DFT results

## FeCoSi (space group P-62m), neutral vacancy on the Fe sublattice (V_{Fe}), supercell of 27 atoms
r²SCAN results
average outward relaxation of the first-neighbor shell around the defect: -0.023 Å
largest displacement of a host atom: 0.457 Å

## Ga5NAs4 (space group Imm2), neutral vacancy on the Ga sublattice (V_{Ga}) (next to 2 N), supercell of 30 atoms
r2SCAN+SOC results
DOS within ~0.4 eV of EF: 0.236 states/eV per atom

## Al4NP3 (space group Cm)
vdW-DF-C09 results
computed largest Eg near the Fermi energy: 0.533 eV
computed occupied-unoccupied gap: 0.533 eV

## BaCa3Sb2O (space group I4mm)
HSE results
computed energy gap: 1.39 eV

## Sr5Bi2O2 (space group P4/mmm)
r²SCAN results
stiffness matrix element C33: 88.19 GPa
stiffness matrix element C44: 26.51 GPa
Poisson's ratio from the Hill-averaged bulk and shear moduli: 0.257
isotropic aggregate VP: 3.805 km s⁻¹
vt (polycrystal): 2.177 km s⁻¹
θD from the mean sound velocity: 234.2 K

## Hf4C2SiGe (space group P-6m2), neutral vacancy on the Hf sublattice (V_{Hf}) (site 2 of 2), pure-element reservoirs, 32-atom supercell
r2SCAN+rVV10 results
remark: doubtful: it includes the strain energy of another functional's geometry
formation energy: 4.66 eV

## ZrTiSiGe (space group Pm), (010)-oriented surface, slab thickness = 16.6 Å
GGA-PBEsol results
computed energy gap: 0.00 eV

## ScRhCuSi2 (space group I-4m2), (100)-oriented surface, slab thickness = 5.7 Å
r²SCAN results
mean nearest-neighbor separation: 2.411 Å
z_max − z_min of the slab's atomic positions: 4.351 Å
shortest interatomic distance: 2.274 Å

## V2RhPt (space group Cmmm)
v2-sregTM results
DOS within ~0.4 eV of EF: 0.887 states/eV per atom

## In2Te5(II) (space group C2/c), sheet, 3 layers
rVV10 results
ionization potential: 5.06 eV

## LaY2In9 (space group P4/mmm), Sc-for-Y substitution (Sc_{Y}), site fraction 1/4
HSE results
ΔE_sub: 0.63 eV

## MgAgAs-type ErPdSb, Ir-for-Pd substitution (Ir_{Pd}), site fraction 1/8
GGA-PBEsol results
lattice parameter a: 6.504 Å
⟨dNN⟩ (dopant site, 8-fold coordination): 2.798 Å
change in average atomic volume: -0.356 %

## Zn6Hg2S6TeSe (space group Imm2)
GGA-PBEsol results
directional harmonic mean hole mass ⟨1/mh*⟩⁻¹: 0.229 mₑ
E_mix (ref. Zn3HgS3Se and Zn3HgS3Te, both Amm2): 1.707 meV/atom

## Fe6Co2PdNi3 (space group P2/m), Al-for-Co substitution (Al_{Co}), site fraction 1/4
WC results
DOS within ~0.4 eV of EF: 0.875 states/eV per atom
spin polarization near the Fermi level: -39.17 %
total spin moment ms of the cell: 39.17 μ_B
highest spin magnetic moment among all atomic sites: 2.598 μ_B

## SnHfSe3 (space group P21/m), 2D slab, 2 monolayers
DFT-LDA results
remark: doubtful: the gap is so narrow that the bands may be crossed or inverted
computed energy gap: 0.11 eV

## PdIn (space group C2/m), Hg-for-In substitution (Hg_{In}) (next to 5 In and 6 Pd), site fraction 1/15
r²SCAN results
lattice parameter a: 13.16 Å
unit cell dimension b: 4.425 Å
unit cell dimension c: 7.600 Å
⟨dNN⟩ (dopant site, 11-fold coordination): 3.028 Å
change in average atomic volume: 0.086 %

## MgBe2S3 (space group Cc), (010) surface, 10.9 Å film
GGA-PBEsol results
surface energy γ: 0.65 J m⁻²

## NiCu5 (space group P-3m1)
PBEsol+DMFT results
largest long-lived d-shell local moment in the paramagnetic state: 0.185 μ_B
largest unscreened (instantaneous) d-shell local moment: 0.996 μ_B
QP mass enhancement: 1.466

## Rb2Ni3S4 (space group Fmmm), (110) surface, 7.5 Å film
GGA-PBEsol results
remark: doubtful
surface energy γ: 0.85 J m⁻²

## Mg3ZnGe2O8 (space group R-3m), Si substituting for Ge, 1 in 4
HSE results
computed largest Eg near the Fermi energy: 4.641 eV
computed occupied-unoccupied gap: 4.641 eV

## Sr3Lu4O9 (space group R3), Zr-for-Lu substitution (Zr_{Lu}) (site 3 of 4), site fraction 1/8
r²SCAN results
ΔE_sub: 1.10 eV

## wolframite indium tantalate (space group P2/c), (001)-oriented surface, slab thickness = 7.8 Å
HSEsol results
ionization potential: 7.78 eV

## TaW2SnS8, Se-for-S substitution (Se_{S}) (next to 3 W) in a sheet, site fraction 1/32
HSE results
remark: doubtful: the cell isn't fully relaxed
ΔE_sub: 0.28 eV

## Mg3RuO6 (space group R-3), Mn-for-Ru substitution (Mn_{Ru}) (site 2 of 2), site fraction 1/4
HSE results
remark: doubtful: it includes the strain energy of another functional's geometry
ΔE_sub: 0.01 eV